First-principles data

| Compound | Symmetry | Case | Theory | Remark | Result |
|---|---|---|---|---|---|
| FeCoB2 | Pmc21 | - | DFT-r2SCAN | - | magnetic moment 0.28 Bohr magnetons per atom |
| Y₃ZnGa₂ | No. 139 | +1.5% biaxial strain in the (001) plane | DFT-r2SCAN | - | electronic DOS in a window of about ±0.4 eV centered on the Fermi energy 0.529 states/eV per atom; elastic strain energy 2.748 meV atom⁻¹; half-trace of the in-plane stress tensor (compression negative) 1.453 GPa |
| C₁₆H₁₅ | No. 2 | at 1.5 GPa | HSE06+D3(BJ) | doubtful: the cell isn't fully relaxed | calculated smallest valence-to-conduction band gap at the same k-point 1.717 eV |
| MnIrPt₆ | No. 139 | +1.2% biaxial strain in the (001) plane | PET-OMat-S (machine-learned potential) | - | elastic strain energy 3.069 meV atom⁻¹; half-trace of the in-plane stress tensor (compression negative) 2.614 GPa |